{"compound": "La2Pd4CuGa3", "space_group": "P-4m2", "system": "neutral Pd vacancy (site 3 of 3), 30-atom cell, from the pure elements", "method": "DFT-r2SCAN", "E_f [eV]": 1.52}
{"compound": "Rh₃Cu₅", "space_group": "R3̄m", "system": "neutral Rh monovacancy, 32-atom cell, Rh-rich growth conditions", "method": "DFT-r2SCAN", "E_f [eV]": 1.19}
{"compound": "La₂Au₄Al₃Si", "space_group": "P4̄m2", "system": "neutral Si antisite on the Au site (site 1 of 3), pure-element reservoirs, 30-atom supercell", "method": "DFT-PBEsol", "E_f [eV]": 0.37}
{"compound": "NbW₃Al₂N₆", "space_group": "P1", "system": "neutral N monovacancy (site 4 of 4), pure-element reservoirs, 36-atom supercell", "method": "DFT-PBEsol", "remark": "doubtful: it relaxed to a cell whose proportions differ from the given one's by over 8%", "E_f [eV]": 2.10}
{"compound": "Zr₂PtGa₃", "space_group": "P6₃/mmc", "system": "neutral interstitial B atom, pure-element reservoirs, 36-atom supercell", "method": "DFT-PBEsol", "E_f [eV]": 1.82}
{"compound": "Zr₆BI₁₂", "space_group": "R3̄", "system": "neutral Zr monovacancy, pure-element reservoirs, 38-atom supercell", "method": "DFT-PBEsol", "E_f [eV]": 3.24}
{"compound": "YHSe₂", "system": "neutral Se monovacancy (4-fold site) in a sheet, pure-element reservoirs, 32-atom supercell", "method": "r²SCAN+D3(BJ)-ATM", "E_f [eV]": 4.86}
{"compound": "SrIn₅", "space_group": "F4̄3m", "system": "neutral Sr antisite on the In site (6-fold site), 24-atom cell, In-rich growth conditions", "method": "DFT (LDA)", "remark": "doubtful: it includes the strain energy of another functional's geometry", "E_f [eV]": 0.43}
{"compound": "Mg9In4", "space_group": "I4/m", "system": "neutral Mg vacancy (site 1 of 3), 39-atom cell, Mg-rich", "method": "r²SCAN+SOC", "remark": "doubtful: it includes the strain energy of another functional's geometry", "E_f [eV]": 0.68}
{"compound": "Sr2RuRhSi2", "space_group": "P-4m2", "system": "neutral B interstitial, 24-atom cell, from the pure elements", "method": "mBEEF", "remark": "doubtful: it includes the strain energy of another functional's geometry", "E_f [eV]": 1.25}
{"compound": "Ba₂CaCu₂ZnO₆", "space_group": "P4/mmm", "system": "neutral O monovacancy (5-fold site), pure-element reservoirs, 48-atom supercell", "method": "vdW-DF2", "remark": "doubtful: it includes the strain energy of another functional's geometry", "E_f [eV]": 3.58}
{"compound": "In₃P₂As", "space_group": "Pmm2", "system": "neutral P monovacancy (site 1 of 3), pure-element reservoirs, 24-atom supercell", "method": "PET-OMat-S (machine-learned potential)", "E_f [eV]": 2.06}